PBEsol on HSE06 geometries run on Si, Zn–Co complex (Zn_Si–Co_i), charge -1, spin 1, about C3v symmetry, nucleus: Co with 1 Zn at 2.40 Å and 9 Si at 2.48 to 2.78 Å, part of the defect and with the most spin (remark: not checked against measurements) finished: cobalt-59 electric quadrupole coupling constant eQV_zz/h = 17.0 MHz